First-principles data

Compound & Case & Functional & Remark & Result \\
\hline
alpha-cristobalite SiO2 (101) surface carrying 4.9 × 10¹⁴ single silanols/cm² & band of the antisymmetric C-H stretch of CH2 bonded to two C (mixed with the antisymmetric C-H stretch of CH3 bonded to C; antisymmetric C-H stretch of CH2 bonded to C and Si; one mode per cell) at the reacting site after the step O-H* + Si(nPr)(OMe)3 → O-Si(nPr)(OMe)2* + MeOH, lateral cell size 1.6 nm² & DFT (PBEsol) & not checked against measurements; the product may have lower forms; rough, from few k-points & infrared intensity (per cell, summed over both in-plane directions) 4.9 km/mol \\
hydroxylated monoclinic HfO2(-111) slab carrying 2.3 bridging and 2.3 terminal OH groups per square nanometer & band of the bend of OH bonded to two Hf (the higher in wavenumber of 2 such; 3 modes per cell) at the reacting site before the step O-H* + TaCl5 → O-TaCl4* + HCl, lateral cell size 1.3 nm² & DFT (PBEsol) & not checked against measurements; rough, from few k-points & infrared intensity (per cell, summed over both in-plane directions) 310 km/mol \\
bare ruthenium (0001) substrate & band of the antisymmetric C-H stretch of CH2 bonded to C and three Ru (one mode per cell) at the reacting site after the step ZnEt2 → ZnEt* + Et*, lateral cell size 1.0 nm² & rev-vdW-DF2 & not checked against measurements; the product may have lower forms & infrared intensity (per cell, field normal to the surface) 0.2 km/mol \\
chlorine-terminated Si(001) 2×1 surface & band of the rock of GeH3 bonded to Ge (2 modes per cell) at the reacting site after the step GeH4(g) + Cl* → GeH3* + HCl(g) (at a surface Ge atom next to Si), lateral cell size 2.4 nm² & rev-vdW-DF2 & not checked against measurements; the product may have lower forms & infrared intensity (per cell, field normal to the surface) 0.2 km/mol \\